According to TASK, an H interstitial near the interface of pseudomorphic Al0.5Ga0.5N with GaN(0001) (site in GaN, distance to interface 1 = 2.7 Å, GaN(0001) of Ga polarity next to Al0.5Ga0.5N, q = +1: bound to 1 N, q = -1: bound to 3 Ga) (remark: one site in one model; its depth differs with its charge; the same calculation in HSE06 missed its lab check) has a trap energy ET − EV for the +1/-1 transition, with respect to the GaN valence band of 2.43 eV.
At the PBEsol level, the band of the bend of OH bonded to Si (mixed with the Si-O stretch of OH bonded to Si; the lower in wavenumber of 2 such; one mode per cell) at the reacting site before the step O-HfCl3* + NH3 → O-HfCl2(NH2)* + HCl (earlier: HfCl4 binds at O-H and loses Cl as HCl) on α-cristobalite SiO2(101) with 4.9 single silanols per nm² (1.6 nm² cell) (remark: not checked against measurements) shows an infrared intensity I⊥ (per cell, field perpendicular to the surface plane) of 85 km/mol.